compound  method  remark  energy of the singlet relative to the triplet [kJ/mol]
gaseous Re(SiH3)Cl4  ωB97M-V//ωB97X-D3(BJ)  the singlet is spin-contaminated, so the true gap may be twice this; strong spin-orbit coupling is left out  32.3
gaseous MoH3Cl  r2SCAN-D4//ωB97X-D3(BJ)  the singlet is spin-contaminated, so the true gap may be twice this  52.2